According to DFT (LDA), K2NaSc3Se6 [Cm] (remark: doubtful: it includes the strain energy of another functional's geometry) has an energy of mixing ΔE_mix (reference states: KScSe2 and NaScSe2, both in space group R3m) of 9.372 meV atom⁻¹.